BiCuIrO6 (space group Pc, monoclinic); DFT-r2SCAN; volume per atom: 11.6 Å^3/atom